First-principles data

hexagonal Sc₃Pt₂In₃ (P6̄2m, No. 189) by r²SCAN → absorption cross section per unit volume of a small sphere in water from 400 to 700 nm 18 μm²/μm³, absorption cross section per unit volume of a small sphere in water from 700 to 1350 nm 3.8 μm²/μm³